Calculated properties

We ran transition-state theory on r2SCAN+rVV10 (no better than guessing on published processes) on the initial uptake of WF6 after the inhibitor butanethiol (100 Pa; a layer with a one-molecule gap in each cell wherever it stays) on bare TiN(100) vs. a-SiO2, σ(OH) = 4.1 nm⁻² (precursor supplied at 10 Pa) (remark: this method missed its lab check on sticking probabilities; first steps on ideal surfaces, not a film's selectivity; one patch of a glass that a learned potential made; the limits are for a further step that takes 1 s or no time; the slab has a lower form; this approach missed its lab check on selectivity; uptake on TiN(100) is rough) and found that its lower limit of lg(r_TiN(100)/r_SiO2) at 400 °C is 1.2, its lower limit of lg(r_TiN(100)/r_SiO2) at 550 °C is -1.4, its log10(r_TiN(100)/r_SiO2) upper bound (400 °C) is 3.6 and its log10(r_TiN(100)/r_SiO2) upper bound (550 °C) is 3.3.